Simulation summary

Task: estimate the rVV10 result for tetragonal Ta2Se [P4/nmm] (-2% isotropic strain within the (001) plane) (remark: doubtful).
Answer: ΔE vs. the undeformed cell 14.60 meV atom⁻¹

Q: What does r²SCAN give for tetragonal Bi2O2Te [I4/mmm] (uniaxially strained by -0.5% along [110])?
A: The ΔE vs. the undeformed cell is 0.261 meV atom⁻¹ and the uniaxial stress σ (positive in tension) is -0.705 GPa.

Q: What does SevenNet-0 (machine-learned potential) give for hexagonal ZrNi2Ge [P63/mmc] (+0.8% isotropic strain within the (0001) plane)?
A: The ΔE vs. the undeformed cell is 1.363 meV atom⁻¹ and the average in-plane stress (tensile positive) is 1.841 GPa.

Task: estimate the PET-MAD-S 1.6+D3(BJ) (machine-learned potential) result for tetragonal Bi2OS2 [P4/nmm] (-1.5% isotropic strain within the (001) plane).
Answer: ΔE vs. the undeformed cell 5.566 meV atom⁻¹ and average in-plane stress (tensile positive) -2.769 GPa